| Compound | Space group | Functional | Remark | Wavenumber of the strongest Raman band above 50 cm⁻¹ at the HSE06 level [1/cm] |
|---|---|---|---|---|
| TaOBr3 | P42/mnm, tetragonal | HSE06+D3 | relaxed again to a volume 9% smaller than its try's, with a line 94% as strong at 90 cm⁻¹ | 69 |